Calculated properties

1. SnCu2MgSSe3 (Cm): hybrid DFT (HSE06) calculated band-gap energy 1.08 eV
2. TaW2Mo5 intermetallic (I4/mmm): hybrid DFT (HSE06) (remark: without LO-TO splitting) highest Γ-point phonon frequency 272 1/cm